First-principles data

DFT (r2SCAN) run on Mo Σ3(110) twist GB with one substitutional S at the open site and another at the compressed site finished: grain boundary segregation energy per defect = -1.38 eV, grain-boundary energy γGB = -1.39 J/m^2, grain boundary excess volume = 1.21 Å, area-specific resistance = 1.006 fΩ m²
PET-MAD (a learned potential) run on C-doped Cu Σ19(331) grain boundary (dopants in interstitial positions 1 and 2) finished: grain boundary segregation energy per defect = -0.0700 eV, grain-boundary energy γGB = 0.76 J/m^2, grain boundary excess volume = 0.774 Å
DFT (r2SCAN) run on Σ = 5 (310) copper grain boundary with sulfur segregated to both interstitial void 1 and the spacious substitutional site finished: grain boundary segregation energy per defect = -1.34 eV, grain boundary excess volume = 1.95 Å
DFT (r2SCAN) run on second structural variant of the Σ9(114) boundary in cobalt with hydrogen occupying interstice 1 finished: grain boundary segregation energy per defect = -0.12 eV, grain-boundary energy γGB = 1.09 J/m^2, grain boundary excess volume = 0.200 Å
r2SCAN (VASP, cutoff ev: 450, mesh ang: 32) run on Σ11(113) GB in Co with substitutional Si at the compressed site finished: grain boundary segregation energy per defect = 0.19 eV
PET-MAD (a learned potential, grain ang: 16, relaxed ang: 11) run on Σ9(114) grain boundary in Mo with O at interstitial site 1 and C at interstitial site 3 finished: grain boundary segregation energy per defect = -1.86 eV, grain-boundary energy γGB = -0.97 J/m^2, grain boundary excess volume = 0.700 Å
r2SCAN (our DFT code, on a learned potential's structure, mesh ang: 32) run on Cu Σ9(221) GB with interstitial C (sites 1 and 3) and substitutional O (large-volume site) and S (small-volume site) finished: grain boundary segregation energy per defect = -0.67 eV, grain-boundary energy γGB = -1.37 J/m^2
r2SCAN (our DFT code, on a learned potential's structure, grain ang: 16, mesh ang: 32, relaxed ang: 10) run on Σ13(510) Mo grain boundary with C at interstitial site 1 finished: grain boundary segregation energy per defect = -2.31 eV, grain-boundary energy γGB = 0.5 J/m^2
r2SCAN (VASP, on a learned potential's structure, coarse mesh) run on a Σ11(113) grain boundary in Ir with P for its roomy atom finished: grain boundary segregation energy per defect = -1.66 eV, grain-boundary energy γGB = -1.53 J/m^2
DFT (r2SCAN) run on Cu Σ5(100) twist GB containing two vacancies (one at the expanded site, one at the compressed site) finished: grain boundary segregation energy per defect = -0.512 eV, grain-boundary energy γGB = 1.49 J/m^2, grain boundary excess volume = 0.635 Å, area-specific resistance = 0.223 fΩ m²
r2SCAN (our DFT code, on a learned potential's structure, grain ang: 20, mesh ang: 48, relaxed ang: 12) run on W Σ3(112) GB with interstitial N at site 1 finished: grain boundary segregation energy per defect = -1.83 eV, grain-boundary energy γGB = -1.54 J/m^2
PET-MAD (a learned potential) run on a Σ5(310) grain boundary in Cu with O in hole 1 and O in hole 2 and O in hole 3 finished: grain boundary segregation energy per defect = -1.08 eV, grain-boundary energy γGB = -1.62 J/m^2, grain boundary excess volume = 1.51 Å
r2SCAN (our DFT code, on a learned potential's structure, mesh ang: 32) run on a Σ11(332) grain boundary in Rh with C in hole 1, in a 2-fold cell finished: grain boundary segregation energy per defect = -0.43 eV
r2SCAN (VASP, on a learned potential's structure, cutoff ev: 450, mesh ang: 32, semicore: True) run on a Σ19(331) grain boundary in Rh with S in hole 1, in a 2-fold cell finished: grain boundary segregation energy per defect = -2.13 eV
PET-MAD (a learned potential) run on a (11-22) grain boundary in Ru with S in hole 2 finished: grain boundary segregation energy per defect = 0.75 eV, grain boundary excess volume = 0.876 Å
DFT (r2SCAN) run on Rh Σ3(112) GB with interstitial O at site 2 finished: grain boundary segregation energy per defect = -0.75 eV, grain boundary excess volume = 0.747 Å
r2SCAN (our DFT code, on a learned potential's structure, mesh ang: 32) run on (10-11) grain boundary in ruthenium doped interstitially with oxygen at position 2 finished: grain boundary segregation energy per defect = -1.42 eV, grain-boundary energy γGB = -1.12 J/m^2
DFT (r2SCAN) run on (10-15) GB in Ru with S occupying interstitial site 3 and C substituting for Ru at the expanded site finished: grain boundary segregation energy per defect = -1.37 eV, grain boundary excess volume = 0.703 Å
r2SCAN (VASP, on a learned potential's structure, mesh ang: 32) run on S-doped Ir Σ11(113) grain boundary (substitution at the loose site) finished: grain boundary segregation energy per defect = -1.30 eV, grain-boundary energy γGB = -1.11 J/m^2
DFT (r2SCAN) run on a (10-12) grain boundary in Ru with its roomy atom taken out finished: grain boundary segregation energy per defect = -0.393 eV, grain-boundary energy γGB = 3.254 J/m^2, grain boundary excess volume = 0.901 Å
r2SCAN (our DFT code, on a learned potential's structure, mesh ang: 24, spin orbit: True) run on a Σ5(310) grain boundary in W with C in hole 1 finished: grain boundary segregation energy per defect = -2.77 eV, grain-boundary energy γGB = -0.39 J/m^2
DFT (r2SCAN) run on second configuration of the (31-40) grain boundary in ruthenium with carbon substituted at the open site finished: grain boundary segregation energy per defect = 0.72 eV, grain-boundary energy γGB = 2.32 J/m^2, grain boundary excess volume = 0.617 Å, area-specific resistance = 1.040 fΩ m²
HSE06 (our DFT code, on a learned potential's structure, coarse mesh) run on a Σ5(310) grain boundary in W with its tight atom taken out finished: grain boundary segregation energy per defect = -3.85 eV
r2SCAN (our DFT code, grain ang: 14, mesh ang: 48, relaxed ang: 10) run on nitrogen-decorated Σ11(113) boundary in cobalt (interstitial site no. 1, supercell of 2 base cells) finished: grain boundary segregation energy per defect = -0.65 eV, grain-boundary energy γGB = 0.0700 J/m^2